Calculated properties

thermal ALD of Mo5Si3 onto the Si-terminated Mo5Si3(110) substrate from Mo((CH3)3CN)2(N(CH3)2)2, then SiH2Cl2, doses: 10 Pa for 2 s then 100 Pa for 10 s, with 5 s purges by a mean-field microkinetic model on rev-vdW-DF2 (worse than guessing on published processes) (remark: this model missed its lab check; growth from the precursor alone may be false; the model has no sink for the precursor's carbon, so any that stays limits growth; some by-products' volatility is assumed; saturation is unsure, as dense layers rebuild the surface; no growth of Mo5Si3, with solid C favoured; that may be false, as this functional puts deposition too far uphill) -> net Mo growth per cycle at 100 °C 0.00 atoms/nm², net Si growth per cycle at 100 °C 0.00 atoms/nm²
Mo deposition on an Mo(110) substrate by thermal ALD with sequential exposures to Mo(C6H6)2 and then CH3CH(CH3)OH, doses: 10 Pa for 2 s then 100 Pa for 10 s, with 5 s purges by a mean-field microkinetic model on optB88-vdW//rev-vdW-DF2 (worse than guessing on published processes) (remark: this model missed its lab check; the model has no sink for the precursor's carbon, so any that stays limits growth; no growth of Mo, with solid C favoured; that may be false, as this functional puts deposition too far uphill; the precursor alone deposits more if its residues can form a compound) -> net Mo growth per cycle at 300 °C 0.00 atoms/nm²
thermal atomic layer deposition of MoSi2 from MoCl5 followed by SiCl4 and then H2 on the Mo/Si-terminated (110) surface of tetragonal MoSi2, doses: 10 Pa for 2 s then 100 Pa for 10 s then 100 Pa for 10 s, with 5 s purges by a mean-field microkinetic model on optB88-vdW//rev-vdW-DF2 (worse than guessing on published processes) (remark: this model missed its lab check; no growth of MoSi2; that may be false, as this functional puts deposition too far uphill) -> net Mo growth per cycle at 200 °C 0.00 atoms/nm², net Si growth per cycle at 200 °C 0.00 atoms/nm²